- Ba4SrSn5O15 [P4/mmm]: r2SCAN+rVV10 G 105 GPa, E-modulus 260 GPa